Simulation summary

With RPBE at r2SCAN's lattice, we obtain for Cl on O's site next to Si on Al's site in α-Al2O3 [R-3c] (charge 0, C1 symmetry) an interatomic distance d_Si–O from the defect Si, averaged over 3 adjacent O atoms of 1.741 Å.
With RPBE ΔSCF on r2SCAN+rVV10 geometries, we obtain for a Cl atom (bonded to 4 Cu of the surface) of the adsorbed product of the step SiH2Cl2 → SiH2Cl* + Cl* on clean (100) surface of copper (adsorbed at an areal density of 0.99/nm²) (remark: not checked against measurements; the product may have lower forms) a Cl 2p3/2 binding energy shift relative to Cl bonded to Si in gas-phase SiH2Cl2 (work function of the adsorbate-free surface added) of -3.26 eV.